Computed values

Crystal, Case, Theory, Remark, Bond distance of the new H-O bond in the final state [Å], Bond distance of the new S-Si bond in the final state [Å]
amorphous SiO2 with 4.1 OH/nm², "reaction BuSH → SBu* + H* (by S-H scission, opening one of the surface's Si-O bonds; BuSH = butanethiol), slab cell with a surface area of 1.45 nm²", r²SCAN+rVV10, one patch of a glass that a learned potential made; the slab has a lower form, 0.98, 2.13